1. reaction SiF3-OHf(OH)3 + H2O (aqueous Si–O cleavage, Hf silicate cluster model), extra explicit H2O: 3, medium: pure water, mechanism: associative: r2SCAN-D4/SMD//B3LYP-D4 (remark: this method missed its lab check; the metal has fewer neighbors than in many solids, so may react far more easily than its film; the metal may hold too few waters; forms with a further bridge, which can be much lower, were left out) Gibbs energy barrier at 25 °C (largest rise from the reactants or any minimum reached first) 44.9 kJ/mol, log10 of the Eyring rate per bond in s⁻¹ (25 °C, in pure water) 4.9
2. In-Ga-O in the amorphous phase (In:Ga at. ratio 1:5), Ga atom (bonded to 5 O at 1.83 to 2.17 Å), melt-quench model no. 7, without defects: r2SCAN with semicore states (remark: such values missed their lab check; a learned potential made the glass) quadrupole coupling C_Q of ⁷¹Ga 21.4 MHz
3. GaAs(110) with all Ga on-top sites singly occupied by OH and all As on-top sites by H, band of the O-H stretch of OH bonded to Ga (the lower in wavenumber of 2 such; one mode per cell) at the reacting site after the step O-H* + SiMe3(NMe2) → O-SiMe3* + HNMe2, lateral cell size 1.4 nm²: PBEsol (remark: the product may have lower forms) mean length of the stretching bonds 0.985 Å
4. parallel bilayer of GaSe-type AlSe on SnS2 midway between AbC AbbA and AbC BccB stacking, registry given bottom first, anions in caps, strained to a shared lattice constant a: rev-vdW-DF2 (remark: not checked against measurements) electrostatic potential step (vacuum above minus below) 132.6 mV
5. one O2 molecule on free-standing pristine monolayer InSe: rev-vdW-DF2 on r2SCAN+rVV10 geometries (remark: r2SCAN+rVV10 missed its lab check on the few such cases measured; the molecule can also react with the sheet) adsorption energy (in its physisorption well, negative if bound) -0.079 eV
6. the first transition state in the aqueous cleavage of the Si-N bond of Si(OH)3-NHSiF3 (a cluster model of silicon nitride) by water (helped by H3PO4), 3 further explicit waters, etchant at 1 mol/L, associative path; at this point: Si-O forms and H transfer: B3LYP-D4/C-PCM Si-N distance (bond to the leaving group) 1.897 Å, magnitude of the imaginary frequency 920 cm-1, Si-O distance (forming bond) 1.911 Å, angle between the forming bond and the bond to the leaving group 177 degrees
7. α-alumina [R-3c, rhombohedral], substitutional C impurity at the O site neighboring a substitutional Ga impurity at the Al site (C_O–Ga_Al), charge +1, spin 1/2, about C1 symmetry, nucleus: Al with 6 O at 1.81 to 2.00 Å, 2.93 Å from the atom with the most spin: DD-PBE0 on HSE06 geometries (remark: this charge is never the stable one) quadrupole coupling eQVzz/h of ²⁷Al 6.11 MHz, net spin on the atom (in its Voronoi cell) 0.006 electrons
8. β-Ga2O3 [C2/m], V on Ga's site, octahedral Ga site, charge +2: r2SCAN on-site force constant of V (softest direction) 24.4 eV/Å², on-site force constant of V (intermediate direction) 26.4 eV/Å², on-site force constant of V (stiffest direction) 33.9 eV/Å²
9. In-Zn-O in the amorphous phase (In:Zn at. ratio 5:1), In atom (bonded to 6 O; 2.76 Å from the defect) at an O vacancy holding two H (charge +2; as one H on metal and a hydroxyl; the missing O was bonded to 2 In and 1 Zn; nearest metals Zn at 1.8 Å, In at 2.2 Å, In at 2.5 Å, In at 3.4 Å and In at 3.4 Å): LAK on r2SCAN geometries (remark: such values missed their lab check, which had only other elements; a learned potential made the glass) quadrupole coupling C_Q of ¹¹⁵In -121 MHz
10. the aqueous equilibrium [VO(H2O)5]²⁺ + H2PO4⁻ ⇌ [VO(H2PO4)(H2O)4]⁺ + H2O, ligand, in any protonation state: phosphate: ωB97M-V/SMD//B3LYP-D4 with 12 explicit outer waters (remark: this method missed its lab check; the method's mean absolute error on like measurements is 2.5 log units; a structure keeps a stray imaginary mode) log10 of the binding constant at 25 °C 2.1, standard Gibbs energy of reaction at 25 °C -12.3 kJ/mol
11. α-quartz SiO2 [P3221], Ga on Si's site next to interstitial Cu, charge +1, spin 1/2, about C1 symmetry, nucleus: Ga with 4 O at 1.74 to 1.91 Å, part of the defect, 2.8 Å from the atom with the most spin: r2SCAN on HSE06 geometries (remark: the sign means little, as η is near 1) quadrupole coupling eQVzz/h of ⁶⁹Ga 47.5 MHz
12. Si3H8* splitting into SiH3SiH2* and SiH3* on the (111) facet of C54-TiSi2, Si-terminated, with 5.9 I per nm² preadsorbed, simulation cell of 1.36 nm² in the surface plane: RPBE//rev-vdW-DF2 (remark: the layer has a lower arrangement that the search missed; the layer rearranges into a higher form than its reference, and a lower one may exist) energy of the transition state relative to the gas-phase reactant 2.43 eV
13. polar orthorhombic (Pca21) HfO2 with Sn on 6.25% of the cation sites, clamped to the polar phase's (111) plane at -2% biaxial strain, in its own lowest orientation, one quasi-random Hf30Sn2O64 cell: r2SCAN+rVV10 (remark: not checked against measurements) energy relative to the polar Pca21 film -0.5 meV per formula unit
14. a Ge dangling bond (backed by two Si and one Ge) near the interface of SiO2 on relaxed Si0.5Ge0.5(001), 0.5 Å into the Si0.5Ge0.5 from interface 2, total charge 0, reaction: Ge• + NH3 → Ge-NH2 + H: LC-ωPBE (remark: one path at one site in one model; the bonds that change differ from those named; the released atom ends up bonded, not free; not checked against measurements) reverse barrier 0.70 eV
15. NO on Si/Ti-terminated Ti5Si3(0001): rev-vdW-DF2 (remark: the program warned about an electronic state) zero-point energy change on adsorption 0.05 eV, work function change on adsorption (one adsorbate per 1.44 nm²) 0.10 eV, highest harmonic wavenumber of the adsorbate 1066 cm-1
16. c-silicon, Bi on a lattice site neighboring Te on a lattice site (Bi_Si–Te_Si), total magnetic moment 0 μB for q = +3 and 1 μB for q = +2: r2SCAN (remark: one charge is never the lowest (negative U); the pair isn't bound at some charges; one charge would lose its carrier to a band) mass-weighted displacement ΔQ between the charge states (+3/+2) 3.68 amu^½ Å, largest displacement of an atom between the charge states (+3/+2) 0.25 Å
17. copper [Fm-3m, cubic], pair of substitutional iridium (replacing copper) and interstitial hydrogen atoms, 108-site cell, d_pair = 1.74 Å, 4 host neighbors in common, CN(H–Cu) = 5: r2SCAN shortest H-Cu distance 1.88 Å
18. trimolybdenum silicide [Pm-3n, cubic], substitutional vanadium impurity at the Mo site, rich limits from the elemental reference phases or the onset of spontaneous vacancy formation, neglecting secondary compound phases: PBEsol on r2SCAN geometries (remark: not checked against measurements) solution energy (Mo-rich, V from bulk V) -0.52 eV, solution energy (Si-rich, V from bulk V) -1.01 eV
19. amorphous InGaZnO4 of low density (4.75 g/cm³), Ga atom (neighbours O at 1.84, 1.86, 1.91 and 1.94 Å; nearest metal Ga at 2.81 Å; 4.01 Å from the defect) at an O vacancy with two H 3.0 Å away (charge +1; as H2; the missing O was bonded to 1 Ga and 2 Zn; the metals nearest to the vacant site are Ga at 1.8 Å, Zn at 2.6 Å, Zn at 2.8 Å, In at 3.1 Å and Ga at 3.7 Å): r2SCAN (remark: a learned potential made the glass; the structure isn't a minimum in HSE06; this form is never the stable one in HSE06) net s spin on the atom (in its PAW sphere) 0.002 electrons, net p spin on the atom (in its PAW sphere) -0.001 electrons, net d spin on the atom (in its PAW sphere) 0.002 electrons
20. cubic SrTiO3 (Pm-3m) with Si/(Si+Ti) = 6.25% (1.0×10²¹ cm⁻³), without spin-orbit coupling, periodic arrangement of neutral dopant atoms, undoped bulk r2SCAN cell dimensions: r2SCAN (remark: not checked against measurements) number of free carriers per dopant in the host's bands 0.00
21. one Ar atom on free-standing graphene with a divacancy whose 4 rim atoms each carry one H: transition-state theory on HSE06-D3(BJ) on r2SCAN+rVV10 geometries (remark: not checked against measurements; rough, by a factor of ten or more; no tunnelling) log10 of the rate of crossing the barrier through the sheet in s⁻¹ (per opening, from the gas at 1 bar, 25 °C) -105.3, log10 of the rate of crossing the barrier through the sheet in s⁻¹ (per opening, from the gas at 1 bar, 400 °C) -43.4
22. 2H-molybdenum disulfide [P6_3/mmc, hexagonal], substitutional Ti impurity at the Mo site neighboring H in an interstitial position (Ti_Mo–H_i), 2H polytype, at the measured lattice, charge -1, atom: Ti with 6 S at 2.39 to 2.42 Å, part of the defect: HSE06 ΔSCF on r2SCAN geometries (remark: such values missed their lab check, which had only other elements) core-level Ti 2p binding-energy shift (relative to Ti on Mo's site at charge -2) 0.50 eV
23. molybdenum monocarbide [P-6m2, hexagonal], Ge in an interstitial position (Ge_i): r2SCAN (remark: not checked against measurements; it pushes an atom of C off its site) solution energy (against bulk Ge) 7.19 eV
24. monoclinic HfO2(001)/amorphous SiO2 stack, Si atom (bonded to 4 O at 1.57 to 1.88 Å; 1.7 Å from the defect's centre; 3.8 Å into the amorphous SiO2 from the interface) at an O vacancy (charge +2; 4.6 Å into the amorphous SiO2 from the interface) in a stack: r2SCAN ΔSCF on HSE06 geometries (remark: atoms' shifts narrowly missed their lab check; one small model of the interface; the frozen core made Si's shifts 12% too large in test molecules; not converged with the cell's size) core-level Si 2p binding-energy shift (relative to the same atom without the defect) 2.20 eV